DFT results

At the rev-vdW-DF2//r²SCAN+rVV10 level, EtSH adsorbed on dried amorphous SiO2, with strained, exposed Si and 1.4 free OH per nm² (coverage 0.69 per nm², intact) (remark: the same calculation in r2SCAN+rVV10 missed its lab check; one small patch, and a learned potential made the glass; the surface is metastable, as it has a lower form; at best metastable, as a reacted form is lower in r2SCAN+rVV10) shows a binding energy to the surface (negative if bound) of -0.95 eV. At the r²SCAN ΔSCF on r²SCAN+rVV10 geometries level, a C atom (in C4F3; bonded to 2 F and C) of reacted hexafluorobutadiene (split into 3 × F (on Al and Ru) and C4F3 (on Al and Ru)) on bare (110) face of RuAl (adsorption density 1.00 nm⁻²) (remark: not checked against measurements; other products may be lower) shows a work-function-corrected C 1s BE shift (adsorbate-free surface Φ added) relative to C bonded to 2 F and C in gas-phase C4F6 of -3.28 eV, an initial-state C 1s CLS vs C bonded to 2 F and C in C4F6(g), with the adsorbate-free surface work function Φ added of 0.02 eV and a C 1s binding-energy shift due to final-state screening (relative to C with bonds to 2 F and C in C4F6 vapour, after adding the adsorbate-free surface's work function) of -3.30 eV. At the transition-state theory on rev-vdW-DF2//r²SCAN+rVV10 level, the reaction O-H* + HfCp(NMe2)3 → O-Hf(C5H5)(NMe2)2* + HNMe2 (HfCp(NMe2)3 = (cyclopentadienyl)tris(dimethylamido)hafnium) at a full inhibitor layer of aniline (bound by aniline + OH* → C6H6N* + H2O; 4.2 per nm²) on OH-terminated amorphous HfO2 (6.7 OH nm⁻²) (1.19 nm² supercell, gas pressure 10 Pa) (remark: not checked against measurements; a surface atom is drawn up, over an unknown barrier; an unconfirmed saddle; one patch of a glass that a learned potential made; with estimated vibrations) shows an Arrhenius activation energy of the reaction from the adsorbed state at 250 °C of 2.23 eV, a log10 k_fwd (k_fwd in s⁻¹, adsorbed reactant) at 250 °C of -13.4 and a log10 of the probability of reaction per gas-surface collision at 250 °C of -27.4. According to rev-vdW-DF2, the reaction Ti(N(CH3)2)2* → Ti(N(CH3)2)* + N(CH3)2* on Si-terminated TiSi(210) (axes b < c < a) (remark: this method puts whole depositions too far uphill) has a surface reaction energy ΔE, each adsorbate in its own cell of 1.02 eV. According to harmonic transition-state theory on r²SCAN+rVV10//rev-vdW-DF2, the surface reaction N(CH3)2* + O* ⟶ CH3NCH2* + OH* on the Mo(110) slab (remark: the same calculation in rev-vdW-DF2 missed its lab check on barriers; a lower path, on which other bonds change too, may exist) has a log10 of the site-normalized forward rate constant in s⁻¹ at unit coverages, 200 °C of -1.1, a log10 of the site-normalized forward rate constant in s⁻¹ at unit coverages, 300 °C of 1.3, a log10 of the site-normalized forward rate constant in s⁻¹ at unit coverages, 400 °C of 2.9 and a lg(k_rev/s⁻¹) at 300 °C, site-normalised, unit coverages of 3.5. At the harmonic transition-state theory on RPBE//rev-vdW-DF2 level, the reaction Ir(CH3C(O)CC(CH3)O)(acac)2* → Ir(acac)2* + CH3C(O)CC(CH3)O* on Ir(211) (acac: acetylacetonate) (remark: the barrier may be too low, as DFT didn't follow the whole path) shows a 200 °C forward rate constant, log10(k/s⁻¹) of 10.1, a 300 °C forward rate constant, log10(k/s⁻¹) of 10.6, a 400 °C forward rate constant, log10(k/s⁻¹) of 11.0 and a lg(k_rev/s⁻¹) at 300 °C, site-normalised, unit coverages of -13.4. At the r2SCAN level, an In atom (bonded to 6 O; 3.51 Å from the defect) at an O vacancy holding one H (charge +1; as H on metal; the missing O was bonded to 1 In and 2 Zn; nearest metals Zn at 2.0 Å, Zn at 2.2 Å, In at 2.5 Å, Zn at 3.0 Å and In at 3.1 Å) in amorphous oxide with a metal composition of In:Ga:Zn = 2:1:3 (remark: not checked against measurements; a learned potential made the glass; without the cell's charged background, about 0.2 eV higher per unit of positive charge; with the core hole its sign may differ) shows an initial-state ΔBE(In 1s) vs. the In mean in the defect-free film of 0.14 eV and a change in the atom's initial-state In 1s binding energy on introducing the defect of 0.08 eV. According to r²SCAN ΔSCF, an O atom (bonded to 1 Ti at 1.70 Å and 1 Al at 1.84 Å with an angle of 172°; 1.9 Å into the amorphous Al2O3 from the electrode's outer plane) in a stack of amorphous Al2O3 between TiN(001) electrodes with 5.2 more O per nm² (remark: atoms' shifts narrowly missed their lab check; one small model of the interface; the stack has a lower, rebuilt form; the shift's zero is unsure by a few tenths of an eV) has an O 1s binding energy shift relative to the average in amorphous Al2O3 at 3 to 5.5 Å from the metal of -1.41 eV.